[r²SCAN+rVV10] SiMe3(OEt) adsorbed on hydroxylated α-Al2O3(0001), with 15.3 bridging OH per nm², coverage 0.73 per nm², intact: sum of the net atomic Bader charges over the adsorbate = 0.01 e, VL shift upon adsorption = -0.21 eV
[r²SCAN+rVV10] N2H4 adsorbed on hydroxylated m-HfO2(-111), 2.3 terminal + 2.3 bridging OH nm⁻², associative (non-dissociative) adsorption at 0.76 nm⁻²: sum of the net atomic Bader charges over the adsorbate = 0.08 e, VL shift upon adsorption = -0.52 eV
[r²SCAN+rVV10] acetone adsorbed on bare NiAl(110), associative (non-dissociative) adsorption at 1.08 nm⁻²: sum of the net atomic Bader charges over the adsorbate = -1.15 e, change in surface work function due to the adsorbate = -0.57 eV
[rev-vdW-DF2] Si(CH3)2(N(C(CH3)(NCH3))(CH3)) adsorbed on Ir(111): Bader net charge Q_ads = 0.62 e, work function shift on adsorption at 1 adsorbate per 1.03 nm² = -2.04 eV, highest harmonic wavenumber of the adsorbate = 3067 cm^-1
[rev-vdW-DF2] cyclo[CCHCH(O)CHCHCH]* on Mo(321): Bader net charge Q_ads = -2.00 e, work function shift on adsorption at 1 adsorbate per 1.11 nm² = -0.43 eV, highest harmonic wavenumber of the adsorbate = 3072 cm^-1
[rev-vdW-DF2] HF on Ru(0001) with 3.9 preadsorbed CO per nm², slab area 1.02 × 10⁻¹⁴ cm² per cell: Bader net charge Q_ads = -0.02 e, ΔΦ (after minus before adsorption) = -0.01 eV, highest harmonic wavenumber of the adsorbate = 2918 cm^-1
[r²SCAN+rVV10] Mo(CO)6 adsorbed on dried amorphous SiO2, with strained, exposed Si and 1.4 free OH per nm², coverage 0.69 per nm², intact (remark: one small patch, and a learned potential made the glass; the surface is metastable, as it has a lower form): sum of the net atomic Bader charges over the adsorbate = -0.01 e, VL shift upon adsorption = 0.06 eV
[rev-vdW-DF2] Si2H6/C54-TiSi2(111) (Si termination, CH3CH(CH3)O precoverage 4.4 nm⁻²), slab area 1.36 × 10⁻¹⁴ cm² per cell (remark: the surface itself rearranges; the layer rearranges into a lower form than its reference; an adsorbed state may be short-lived; the search may have missed a lower arrangement of the layer): Bader net charge Q_ads = 0.01 e, ΔΦ (after minus before adsorption) = 0.00 eV, highest harmonic wavenumber of the adsorbate = 2168 cm^-1
[rev-vdW-DF2] adsorbed SiN on the Ni-terminated (100) surface of δ-Ni2Si (axis convention b < a < c): Bader net charge Q_ads = -0.84 e, work function shift on adsorption at 1 adsorbate per 1.05 nm² = 0.00 eV, highest harmonic wavenumber of the adsorbate = 916 cm^-1
[r²SCAN+rVV10] N2O on Si(100)-(2×1) bearing a NH2–H pair on every dimer in the same-side (non-alternating) arrangement along the row, associative (non-dissociative) adsorption at 0.85 nm⁻² (remark: at best metastable, as a reacted form is lower in r2SCAN+rVV10): sum of the net atomic Bader charges over the adsorbate = -0.02 e, VL shift upon adsorption = -0.05 eV
[rev-vdW-DF2] CH3NHCH2/Ni(111): Bader net charge Q_ads = -0.10 e, work function shift on adsorption at 1 adsorbate per 0.85 nm² = -1.26 eV, highest harmonic wavenumber of the adsorbate = 3341 cm^-1
[r²SCAN+rVV10] BF3 adsorbed on a β-Si3N4(0001) surface terminated with 6.0 NH2 nm⁻² and 6.0 NH nm⁻², associative (non-dissociative) adsorption at 0.67 nm⁻²: sum of the net atomic Bader charges over the adsorbate = -0.12 e, VL shift upon adsorption = 1.06 eV
[rev-vdW-DF2] Mo(OH)Cl4* on tetragonal MoSi2(110) (Mo/Si termination): Bader net charge Q_ads = -1.35 e, work function shift on adsorption at 1 adsorbate per 1.25 nm² = 1.13 eV, highest harmonic wavenumber of the adsorbate = 3610 cm^-1
[r²SCAN+rVV10] N2 adsorbed on bare anatase TiO2(101), coverage 0.86 per nm², intact: sum of the net atomic Bader charges over the adsorbate = 0.01 e, VL shift upon adsorption = -0.19 eV
[r²SCAN+rVV10] SiCl2 adsorption complex on Si0.5Ge0.5(100)-(2x1) at an hydrogen coverage of one atom per dimer atom, associative (non-dissociative) adsorption at 0.82 nm⁻² (remark: one random arrangement of the alloy; at best metastable, as a reacted form is lower in r2SCAN+rVV10): sum of the net atomic Bader charges over the adsorbate = -0.05 e, VL shift upon adsorption = 0.28 eV
[rev-vdW-DF2] Ta(CH3OH)(CH3O)N(ads) on nitrogen-terminated ε-TaN(10-11): Bader net charge Q_ads = -0.53 e, work function shift on adsorption at 1 adsorbate per 1.12 nm² = -0.98 eV, highest harmonic wavenumber of the adsorbate = 3059 cm^-1
[rev-vdW-DF2] CH3O/Rh(111): Bader net charge Q_ads = -0.40 e, work function shift on adsorption at 1 adsorbate per 1.01 nm² = -0.61 eV, highest harmonic wavenumber of the adsorbate = 3013 cm^-1
[r²SCAN+rVV10] MeSH adsorbed on bare W(110), coverage 0.88 per nm², intact (remark: at best metastable, as a reacted form is lower in r2SCAN+rVV10): sum of the net atomic Bader charges over the adsorbate = -0.20 e, change in surface work function due to the adsorbate = -0.92 eV
[rev-vdW-DF2] CH2CC adsorbed on Al-terminated RuAl(100) precovered with 1.9 tmm per nm², 1.07 nm² cell, tmm: trimethylenemethane: Bader net charge Q_ads = -1.61 e, ΔΦ (after minus before adsorption) = 0.28 eV, highest harmonic wavenumber of the adsorbate = 3000 cm^-1
[rev-vdW-DF2] CH3C(N)NC(CH2)O/Cu(111): Bader net charge Q_ads = -1.24 e, work function shift on adsorption at 1 adsorbate per 0.9 nm² = -0.15 eV, highest harmonic wavenumber of the adsorbate = 3070 cm^-1
[rev-vdW-DF2] NHN adsorbed on N/Ti-terminated TiN(100): Bader net charge Q_ads = -0.79 e, work function shift on adsorption at 1 adsorbate per 1.07 nm² = 0.28 eV, highest harmonic wavenumber of the adsorbate = 3123 cm^-1
[rev-vdW-DF2] SiCl2OC(CH3)(CHC(CH3)(O)) adsorbed on Ru/Si-terminated CsCl-type RuSi(110): Bader net charge Q_ads = -0.31 e, work function shift on adsorption at 1 adsorbate per 1.7 nm² = -0.55 eV, highest harmonic wavenumber of the adsorbate = 3061 cm^-1
[rev-vdW-DF2] TiI on the Al-terminated (110) surface of Al3Ti: Bader net charge Q_ads = 0.40 e, work function shift on adsorption at 1 adsorbate per 1.4 nm² = 0.44 eV, highest harmonic wavenumber of the adsorbate = 317 cm^-1
[rev-vdW-DF2] W((CH3)3CN) adsorbed on Si-terminated tetragonal WSi2(112): Bader net charge Q_ads = 0.26 e, work function shift on adsorption at 1 adsorbate per 1.24 nm² = -0.36 eV, highest harmonic wavenumber of the adsorbate = 3021 cm^-1